Q: What does MACE-MPA-0 (machine-learned potential) give for NaBiO2 (C2/m)?
A: The energy per atom referenced to the P4mm structure is -43.29 meV/atom.

Task: estimate the r²SCAN result for cubic PbTiO3 (Pm-3m) (Pmmm prior to relaxation) (remark: doubtful: it includes the strain energy of another functional's geometry).
Answer: energy per atom referenced to the P4mm structure 27.54 meV/atom

Q: What does r²SCAN give for AgBiO2 (P2_1/m) (remark: doubtful: it includes the strain energy of another functional's geometry)?
A: The energy per atom referenced to the P4mm structure is -219.7 meV/atom.

Q: What does r²SCAN give for cubic BaTiO3 (Pm-3m) (remark: doubtful: it includes the strain energy of another functional's geometry)?
A: The energy per atom referenced to the P4mm structure is 2.92 meV/atom.

Q: What does r²SCAN give for NiFe (R-3m) (remark: doubtful: it includes the strain energy of another functional's geometry)?
A: The energy per atom referenced to the P4mm structure is 69.67 meV/atom.

Q: What does LDA give for CuInO2 (Pna21) (remark: doubtful: it includes the strain energy of another functional's geometry)?
A: The energy per atom referenced to the P4mm structure is -131.5 meV/atom.

Task: estimate the PET-OMAD-S (machine-learned potential) result for SrTiO3 (R3m).
Answer: energy per atom referenced to the P4mm structure 0.02 meV/atom

Q: What does WC give for cubic perovskite CaTiO3 (remark: doubtful: it includes the strain energy of another functional's geometry)?
A: The energy per atom referenced to the P4mm structure is 14.02 meV/atom.

Q: What does TPSS give for ordered Mg0.5Zn0.5O (R-3m) (remark: doubtful: it includes the strain energy of another functional's geometry)?
A: The energy per atom referenced to the P4mm structure is 0.48 meV/atom.